Crystal, Symmetry, System, Method, Remark, Result
Cu, Fm-3m, "randomly distributed substitutional Co on Cu sites, 12.0 for every 100 sites of the host lattice, starting from ferromagnetic order, stationary atoms, mean over transport directions", PBEsol + Kubo-Greenwood, functionals differ widely on it; from only two cells, ρ_0↑ (↑ = spin parallel to the starting moments) 7.6 μΩ·cm; spin-down residual resistivity (spin antiparallel to the initial moments) 240 μΩ·cm
PtAl, P2_13, "unsupported (100) film with a thickness of 0.73 nm, made, 6 atomic planes, top and bottom Al/Pt-terminated and truncated 0.92 Å above the next Al/Pt plane, ordered O adatoms on the top face at a coverage of 4.2 nm⁻², 300 K, in-plane transport along the less conducting <100> axis", RPBE on rescaled r2SCAN geometries, not checked against measurements, Sharvin conductance per unit width with E_F shifted by -0.2 eV 3.42 G₀/nm; Sharvin conductance per unit width with E_F shifted by -0.1 eV 3.16 G₀/nm; Sharvin conductance per unit width with E_F shifted by +0.1 eV 2.36 G₀/nm; Sharvin conductance per unit width with E_F shifted by +0.2 eV 1.88 G₀/nm
pristine GaN (10-10) facet, -, "Zr atom (bonded to 4 Cl, and to 2 N of the surface) of intact adsorbed ZrCl4, adsorption density 1.01 nm⁻²", r2SCAN+rVV10, -, Zr-Cl bond length (min) 2.62 angstrom; longest Zr–Cl bond 2.68 angstrom; interatomic distance of the Zr-N bond (adsorbate to substrate) 2.10 angstrom; vertical position with respect to the top non-H surface atom prior to adsorption 1.5 angstrom
H-terminated Ge(111) (one H per surface Ge atom), -, "ordered monolayer of the alkene C12H7F17 (Ge-H* + R-CH=CH2 → Ge-CH2CH2R*, R = 1H,1H,2H,2H-perfluorodecyl)", rev-vdW-DF2, this kind of calculation missed its lab check, "energetically most favorable coverage on a per-molecule basis (out of 2.41, 2.89 and 3.61) 2.89 molecules/nm²"
a-Si3N4 surface at coverages of 4.3 nm⁻² for NH2 and 4.3 nm⁻² for NH, -, "etch step (*N)3SiF + HF(g) → (*N)2SiF2 + *NH (HF breaking the Si-N back bond, with a neighbouring group of the surface as the proton's relay), attack on the 1.74 Å bond of the Si with pre-reaction bonds to F (1.61 Å) and N (1.74, 1.74, 1.75 Å), in a cell of 1.16 nm²", r2SCAN+rVV10, "one patch of a glass that a learned potential made; one site of one small amorphous model; the saddle covers only a later part of the step; the surface is metastable, as it has a lower form", ZPE correction to the transition-state energy relative to the separated reactants 0.01 eV
"clean, dimerized Si0.5Ge0.5(100) with p(2x2) dimer buckling", -, "C atom (bonded to H, 2 C and O) of intact adsorbed iPrOH, adsorption density 0.82 nm⁻²", r2SCAN on r2SCAN+rVV10 geometries, "one random arrangement of the alloy; less sure, as electrons probably drifted into a level that the hole pulls down", q_Bader(C) with the core hole (hole charge included) -0.69 e; extra electrons in the adsorbate's Bader volumes with the core hole relative to the ground state (overestimate of charge transfer) 0.25
clean (-111) face of HfO2 in the monoclinic phase, -, "C atom (bonded to N and 2 C; one of 2 alike) of intact adsorbed benzotriazole, adsorption density 0.76 nm⁻²", PBEsol ΔSCF on r2SCAN+rVV10 geometries, "not checked against measurements; at best metastable, as a reacted form is lower", "core-level C 1s binding-energy shift (relative to C bonded to N and 2 C in gaseous benzotriazole, a mean over 2 such atoms) 0.40 eV"
β-Ga2O3, C2/m, "Li on the Ga site paired with Al on the Ga site, charge +1, spin 3/2, on the Ga site with 4 O at a mean 1.84 Å and the Ga site with 6 O at a mean 2.00 Å, about C1 symmetry, nucleus: Li with 4 O at 1.82 to 1.94 Å, part of the defect, 1.94 Å from the atom with the most spin", HSE06 hybrid DFT, the ground state is unsure, isotropic hyperfine constant a(⁷Li) -3.25 MHz; anisotropic ⁷Li hyperfine constant b (A∥ = a + 2b) -0.61 MHz; ⁷Li quadrupolar coupling constant C_Q 0.18 MHz; Voronoi spin population of the atom -0.008 electrons; atomic s spin population ρ_s (PAW sphere) -0.001 electrons; site-projected net spin of p character (PAW sphere) -0.003 electrons
amorphous SiO2 with a free OH coverage of 1.4 per nm², -, "reaction Si* + 4 Hhfac(g) → Si vacancy holding 4 H + Si(hfac)4(g) at a top Si atom (originally bonded to 4 O), 1.45 nm² surface cell", RPBE//r2SCAN+rVV10, "r2SCAN+rVV10 missed its lab check on which materials etch; a state may be metastable; another Si also takes a fifth neighbour, which the equation doesn't show; one patch of a glass that a learned potential made; the site is in a strained three-membered ring; the surface is metastable, as it has a lower form", overall reaction energy per atom removed 1.09 eV
unsupported 8-cation-layer Hf0.5Zr0.5O2 (112) slab cleaved from the tetragonal P42/nmc phase, -, "indices defined for lattice constants 3.6, 3.6, 5.2 Å, hafnium and zirconium occupying alternate planes, double-sided adsorption with 1 HCl per side in a 37 Å² cell", r2SCAN+rVV10, not checked against measurements; it may have no barrier to the lower form; sensitive to the arrangement of H; only metastable, ⟨d_bond⟩ in cation layer 7 from the higher-E_vac face 2.107 angstrom; ⟨d_bond⟩ in cation layer 8 from the higher-E_vac face 2.123 angstrom
inward diffusion of C at the Al-terminated Al3Ta(110) surface, -, "1.4 C atoms/nm², from its most stable site on the surface to that up to 2.15 Å deep", r2SCAN+rVV10 on rescaled rev-vdW-DF2 geometries, not checked against measurements, overall energy barrier without zero-point correction 1.17 eV
"Ta(110) surface, no adsorbates or surface termination groups", -, "reaction NMe2* → MeN=CH2* + H* (ligand's decomposition on a metal; following HNMe2 → NMe2* + H), 1.23 nm² surface cell", RPBE//r2SCAN+rVV10, not checked against measurements; other bonds change too; the starting surface has a lower form, reaction energy (ΔE_rxn) -2.42 eV
a-InGaO (In:Ga = 3:1), -, "O atom (bonded to 3 In; to 4 In without the defect; 2.70 Å from the defect) at an O vacancy holding one H (charge +1; as H on metal; the missing O was bonded to 3 In and 1 Ga; nearest metals In at 2.0 Å, In at 2.1 Å, Ga at 2.1 Å, In at 2.7 Å and Ga at 3.7 Å)", HSE06 on r2SCAN geometries, such values missed their lab check; a learned potential made the glass, ¹⁷O C_Q 7.03 MHz
reaction ScCp3* → ScCp2* + (Cp)* on Al/Sc-terminated Al3Sc(111) precovered with 10.3 Sc per nm², -, surface cell area 2.03 nm², rev-vdW-DF2, "this method missed its lab check on clean surfaces' barriers; an adsorbed state may be short-lived; it may split as it lands; the program warned about an electronic state; only an estimate, as no saddle converged", forward activation barrier from the adsorbed reactant 0.37 eV
CaF2, Fm-3m, "(100)-oriented surface, CaF2-type, 16.3 Å thick slab, stepped surface, surface cell 3.84 Å × 7.69 Å, topmost F", r2SCAN meta-GGA, may depend on the slab's thickness, Bader effective charge Q -0.84 e; minimum F-Ca distance 2.214 angstrom
reaction CoCp(CO)2* → Co(cyclo[CCHCHCHCH])(CO)2* + H* on Si-terminated CoSi2(111) precovered with 6.1 I per nm², -, surface cell area 1.49 nm², RPBE//rev-vdW-DF2, "the layer rearranges into a higher form than its reference, and a lower one may exist; the search may have missed a lower arrangement of the layer", "transition-state level on the energy profile, with the gas-phase reactant as zero 3.46 eV"
polar orthorhombic (Pca21) ZrO2 with Sr on 6.25% of the cation sites and Nb on 12.5% of the cation sites, -, "stress-free, one quasi-random Zr26Nb4Sr2O64 cell, single domain, axis 1 the long one and 3 along the polarization as counted from fluorite", r2SCAN+rVV10, not checked against measurements, "33 component of the piezoelectric strain tensor d -0.9 pm/V; 31 component of the piezoelectric strain tensor d -5.5 pm/V; 32 component of the piezoelectric strain tensor d -4.8 pm/V; 15 component of the piezoelectric strain tensor d -2.4 pm/V; 24 component of the piezoelectric strain tensor d 14.0 pm/V; d33,f of a substrate-clamped film along the c axis -3.94 pm/V"
adsorbate-free RuO2(110), -, "ordered monolayer of the sulfonic acid C6H6O3S (R-SO3H → RSO3* + H*, R = phenyl, H* on a surface anion), molecular coverage 3.4 nm⁻², 2 per periodic cell", rev-vdW-DF2, "not checked against measurements; r2SCAN+rVV10's magnetism here may be an artefact; without spin, though the layer may be magnetic", reaction energy per molecule relative to the uncoated surface and gas-phase molecules (negative = favorable) -2.83 eV; area-normalised energy of reaction between the uncoated substrate and the vapour (negative when exothermic) -9.6 eV/nm²
Ti72Si18C10 in the amorphous state, -, generated by melt quenching, LDA on PBEsol geometries, a learned potential made the glass, density of states at the Fermi level 1.0 states/(eV atom)
amorphous In-Ga-Zn-O (In:Ga:Zn = 3:1:1), -, "O atom (bonded to 1 In and 2 Ga; 3.96 Å from the defect) at an O vacancy (charge 0; the missing O was bonded to 2 In and 1 Ga; nearest metals In at 1.6 Å, Ga at 1.7 Å, In at 2.2 Å, In at 3.1 Å and Zn at 3.5 Å)", LAK on r2SCAN geometries, such values missed their lab check; a learned potential made the glass, ¹⁷O C_Q 3.25 MHz
amorphous indium zinc oxide (1:1 In:Zn) with one O replaced by F, -, "E_F at the conduction band edge, referenced to half the total energies of F2 and O2", HISS, a learned potential made the glass; not checked against measurements; some sites trap no further electrons, "σ(E_f) over sites, q = +1 0.39 eV"
substrate-free 1L 2H-MoS2 with one As adatom, -, -, r2SCAN+rVV10, -, q at E_F = E_VBM + E_g/2 0.00 e
gaseous PH(tBu), -, name: (tert-butyl)hydridophosphorus, binary-encounter-Bethe (BEB) theory on G0W0 levels//ωB97X-D3(BJ), not checked against measurements, total EI cross section (10 eV) 0.184 Å²; total EI cross section (12 eV) 0.799 Å²; total EI cross section (15 eV) 2.56 Å²; total EI cross section (20 eV) 6.31 Å²; total EI cross section (30 eV) 11.6 Å²; total EI cross section (50 eV) 15.5 Å²
substitutional Ga on the As site near the interface of HfO2 on GaAs(110), -, "depth 5.2 Å into GaAs from interface 1 (top GaAs(110)/HfO2 interface), bonded to 4 Ga", HSE06 hybrid DFT, one site in one model; this method missed its lab check, "ε_vert(+1→0) − E_VBM(GaAs) 0.32 eV; Franck-Condon relaxation energy in charge state 0 after the vertical transition from +1 0.28 eV; ε_vert(0→+1) − E_VBM(GaAs) -0.15 eV; Franck-Condon relaxation energy in charge state +1 after the vertical transition from 0 0.20 eV; 1D configuration coordinate offset ΔQ, charge states +1/0 2.9 amu^½ Å"